[optB88-vdW//rev-vdW-DF2] Ni(CH3N(CH3)CH2CHN(CH3)CH3)Cl2 on Ni(111) (remark: the same calculation in rev-vdW-DF2 missed its lab check; some starts fell apart, so it may be short-lived): formation energy (against Ni(s), CH4(g), NH3(g), HCl(g) and H2(g)) = 2.36 eV
[r2SCAN+rVV10//rev-vdW-DF2] CHOH adsorbed on Mo(110) with a precoverage of 2.7 N(CH3)2 nm⁻², lateral cell area: 1.12 nm² (remark: the same calculation in rev-vdW-DF2 missed its lab check on clean surfaces): formation energy (against CH4(g), H2O(g) and H2(g)) = 1.00 eV
[RPBE//rev-vdW-DF2] Rh(CH2CHCH) adsorbed on the Al/Rh-terminated (110) surface of RhAl precovered with Al at 11.9 nm⁻², lateral cell area: 1.01 nm² (remark: the same calculation in rev-vdW-DF2 missed its lab check on clean surfaces): formation energy (against Rh(s), CH4(g) and H2(g)) = 2.04 eV
[HSE] F at an interstitial site in amorphous In-Ga-Zn oxide (In:Ga:Zn = 3:1:1 at. ratio), site where it relaxes to a fluoride ion in charge state -1, F coordinated to two In atoms at 2.11 and 2.24 Å, EF at the CBM, relative to ½F2 (remark: a learned potential made the glass; not checked against measurements; one site in one model): formation energy (charge -1) = -2.92 eV
[HSE] F_i in amorphous InGaZnO4, site where it relaxes to a fluoride ion in the -1 charge state, F coordinated to two Zn (2.01, 2.10 Å) and one In (2.27 Å), Fermi level at the CBM, referenced to ½F2 (remark: a learned potential made the glass; not checked against measurements; one site in one model; includes a lasting rearrangement of the glass): formation energy (charge -1) = -3.10 eV
[r2SCAN+rVV10//rev-vdW-DF2] CH3C(CH2)N adsorbed on Al-terminated NiAl(100) (remark: the same calculation in rev-vdW-DF2 missed its lab check): formation energy (against CH4(g), NH3(g) and H2(g)) = 1.40 eV
[HISS] O vacancy near the interface of nitrided SiO2 on Si0.75Ge0.25(110) strained to Si, in a-SiO2, 3.4 Å from interface 1, site bonded to 2 Si, EF at the Si0.75Ge0.25 VBM, referenced to molecular O2 (remark: one site in one model; not checked against measurements): formation energy (charge +2) = 7.66 eV, formation energy (charge +1) = 7.60 eV, formation energy (charge 0) = 6.04 eV
[rev-vdW-DF2] AlH(N(CH3)2) adsorbed on Al/Ru-terminated RuAl(110) (remark: this method missed its lab check): formation energy (against Al(s), CH4(g), NH3(g) and H2(g)) = -0.74 eV
[r2SCAN+rVV10//rev-vdW-DF2] HfBr* on Hf/N-terminated HfN(100) (remark: the same calculation in rev-vdW-DF2 missed its lab check): formation energy (against Hf(s), HBr(g) and H2(g)) = -1.16 eV
[HISS] an O vacancy near the interface of Al2O3 on As-terminated GaAs(001), 2.2 Å into the amorphous Al2O3 from interface 1, the upper As-terminated (001) face of GaAs against Al2O3, at a site bonded to 4 Al, Fermi level at the VBM of GaAs, against O2 molecules (remark: one site in one model; a nearby site is lower; a lower state of another sort isn't counted; includes a wider rearrangement of the stack; not converged with the cell's size; a lower structure may be missing; not checked against measurements): formation energy (charge +2) = 5.52 eV
[HSE] V_Si near the Si2N2O/Si(001) interface, 4-fold Si-coordinated site in Si, 3.5 Å away from interface 1, EF = EV(Si), μ from elemental Si (remark: one site in one model; a nearby site is lower; a lower state of another sort isn't counted; a broken-symmetry spin state; not checked against measurements): formation energy (charge +2) = 4.51 eV, formation energy (charge -1) = 5.05 eV
[HISS] an O vacancy near the interface of Al2SiO5 on GaN(0001), 2.5 Å into the amorphous Al2SiO5 from interface 2, the N face, (000-1), of GaN against Al2SiO5, at a site bonded to 1 Al + 1 Si, Fermi level at the VBM of GaN, against O2 molecules (remark: one site in one model; a nearby site is lower; a lower state of another sort isn't counted; not converged with the cell's size; a lower structure may be missing; not checked against measurements): formation energy (charge +2) = 0.34 eV
[HISS] hydrogen at an interstitial site near the junction of orthorhombic-phase HfO2(100) and amorphous Al2O3, 3.5 Å into the amorphous Al2O3 from interface 1, bonded to 1 O at charge +1, bonded to 2 Al at charge -1, Fermi level at the VBM of orthorhombic HfO2, against H2 molecules (remark: one site in one model; not checked against measurements): formation energy (charge 0) = 2.62 eV, formation energy (charge -1) = 5.67 eV
[HISS] silver interstitial close to the amorphous Al2O3/amorphous InGa3Zn2O8 interface, 1.5 Å into the amorphous InGa3Zn2O8 from interface 2, bonded to 4 O at charge +3, bonded to 3 O + 1 Zn at charge +1, Fermi level at the VBM of amorphous InGa3Zn2O8, against fcc Ag (remark: one site in one model; includes a wider rearrangement of the stack; the defect moves or rebonds away from this site; not converged with the cell's size; a hybrid's energy for a metal is a doubtful reference; not checked against measurements): formation energy (charge +3) = -4.44 eV, formation energy (charge +2) = -3.36 eV
[rev-vdW-DF2] NH2NH adsorbed on Ir(211) precovered with 1.6 (EtCp) per nm², 1.82 nm² cell (remark: this method missed its lab check on clean surfaces): formation energy (against NH3(g) and H2(g)) = 0.32 eV
[r2SCAN+rVV10//rev-vdW-DF2] SiH3 coadsorbed with a pre-existing C6H6 adlayer (1.7 per nm²) on Si-terminated C54-TiSi2(111), lateral cell area: 1.82 nm² (remark: the same calculation in rev-vdW-DF2 missed its lab check on clean surfaces): formation energy (against SiH4(g) and H2(g)) = -0.46 eV